Computed values

Crystal & System & Functional & Remark & Result \\
\hline
a-InGaZnO$_{4}$ cooled at a rate of 3 × 10¹² K/s & O atom (of those within 4 Å) whose 1s level changes most at an O vacancy holding one H (charge -1; with two electrons trapped on metals) & HSE06 ΔSCF on r2SCAN geometries & not checked against measurements; a learned potential made the glass; without the cell's charged background, about 0.2 eV higher per unit of positive charge; some sites may ionize in a larger cell; some sites include a lasting rearrangement of the glass; most sites are probably less stable than at charge +1 & mean O 1s core-level binding-energy shift over 19 sites (relative to the O mean in the defect-free film) -0.38 eV; O 1s chemical shift with respect to the average O 1s binding energy in the defect-free film, lowest of 19 sites -1.24 eV; O 1s binding energy minus its mean over O atoms in the defect-free film, highest of 19 sites 0.41 eV \\
clean GaN(10-10) surface & O atom (in C5H7O2; bonded to C, and to Ga of the surface; one of 2 alike) of reacted acetylacetone (enol) (split into C5H7O2 (on Ga) and H (on N)), coverage 1.01 per nm² & r2SCAN ΔSCF on r2SCAN+rVV10 geometries & not checked against measurements; other products may be lower & core-level shift (CLS) of O 1s with respect to O bound to C in the free acetylacetone molecule -0.52 eV; initial-state part of the O 1s shift (relative to O bonded to C in gaseous Hacac) 0.96 eV; final-state (screening) part of the O 1s shift (relative to O bonded to C in gaseous Hacac) -1.48 eV \\